amorphous InGaZnO4 (a-InGaZnO4), O atom (bonded to 2 Ga and 1 Zn; 2.48 Å from the defect) at an O vacancy (charge +2; the missing O was bonded to 2 Ga and 1 Zn; nearest metals Ga at 1.6 Å, Zn at 1.9 Å, Zn at 2.5 Å, Ga at 2.8 Å and Zn at 3.1 Å)
functional: HSE06 on r²SCAN geometries
remark: such values missed their lab check; a learned potential made the glass; includes a lasting rearrangement of the glass
NQCC C_Q for ¹⁷O: 4.41 MHz